Calculated properties

PBEsol run on Ti2TaNbGe2 (P-4m2), on the lattice of Sc2TaNbGe2 finished: calculated electronic band gap = 0.00 eV
AM05 run on CdHg3STe3 (Amm2, #38) finished: lowest optical phonon frequency at Γ (imaginary shown as negative) = 13.82 cm-1
MACE-MPA-0 (machine-learned potential) run on IrNi2Ge4 (R-3m, #166) finished: elastic modulus C44 = 60.97 GPa, Hill-averaged Poisson ratio = 0.347, longitudinal wave velocity of the polycrystalline aggregate = 4.564 km/s, aggregate shear-wave velocity VS = 2.209 km/s, θD from elastic constants = 296.4 K
PBEsol run on YGeS (P4/nmm, #129) (remark: without LO-TO splitting) finished: highest-frequency Γ mode without LO–TO splitting = 291 cm-1
HSE06 run on Ca3AlN3 (P4/mmm, #123) finished: lowest optical phonon frequency at Γ (imaginary shown as negative) = 114.8 cm-1
r2SCAN run on Ga2Al2N3As (P3m1, #156), at a pressure of 10 GPa finished: DOS within ~0.2 eV of EF = 0.125 states/eV per atom
r2SCAN run on Ag2MgGeTe4 (I-4, #82) (remark: doubtful) finished: me* = 0.10 m_e
r2SCAN run on MnFe7N2 (I4/mmm, #139) (remark: not the ground state) finished: magnetic moment = 2.26 μ_B/atom
PET-OMAD-S (machine-learned potential) run on Hf2V2C3N (Pmmm, #47) (remark: without LO-TO splitting) finished: highest-frequency Γ mode without LO–TO splitting = 801 cm-1
r2SCAN run on CaWS4 (I41/a, #88) (remark: doubtful) finished: average high-frequency dielectric constant = 6.252, directionally averaged long-wavelength refractive index = 2.500
HSE06 run on Cd4SnTe5 (R-3m, #166) finished: ΔEf = -0.38 eV per atom
PBEsol run on Rb2KTlI4 (P2/m), +2.4% uniaxial strain along [100] finished: energy difference ΔE with respect to the unstrained lattice = 0.815 meV atom⁻¹, tension-positive uniaxial stress = 0.248 GPa
PBEsol run on MgIn2GeN4 (I-42m, #121) finished: me* = 0.11 m_e
r2SCAN run on Li3TaSe2Te2 (Cmm2), -0.75% uniaxial strain along [010] finished: lowest optical phonon frequency at Γ (imaginary shown as negative) = 41.01 cm-1, average high-frequency dielectric constant = 3.650, directionally averaged long-wavelength refractive index = 1.910
rSCAN run on LuYInGa (P4mm, #99) finished: calculated electronic band gap = 0.00 eV
GAM run on NaCl-type radium selenide finished: ΔEf = -1.64 eV per atom
PET-OMat-S (machine-learned potential) run on Zr3In (P63/mmc, #194) finished: lowest optical phonon frequency at Γ (imaginary shown as negative) = 85.50 cm-1
PBEsol run on TiTaAlC (P63mc) finished: atomic volume = 13.8 Å3/atom
Stillinger-Weber (force field) run on Cd4Hg2S4TeSe (P1, #1) (remark: without LO-TO splitting) finished: highest-frequency Γ mode without LO–TO splitting = 363 cm-1
HSE06 run on HfSeH2 (R3m, #160) finished: calculated electronic band gap = 1.14 eV
PBEsol run on TiNbSi (I4mm, #107) finished: DOS within ~0.2 eV of EF = 0.872 states/eV per atom, avg. Fermi velocity vF = 2.833 10⁵ m/s, VRH shear modulus G = 82.26 GPa, VRH-averaged elastic modulus E = 212.3 GPa, directionally averaged bare plasma frequency = 3.704 eV, ħω_p,ab = 3.337 eV
PBEsol run on MgHg4S4Se (R3m, #160), (0001) biaxial strain, ε = -0.8% finished: lowest optical phonon frequency at Γ (imaginary shown as negative) = 18.82 cm-1
r2SCAN run on Al3P2Sb (I-4m2, #119) finished: atomic volume = 23.2 Å3/atom
PBEsol run on MgScY (I4mm, #107) finished: product of resistivity and electron mean free path along the c direction = 27.31 10⁻¹⁶ Ω m²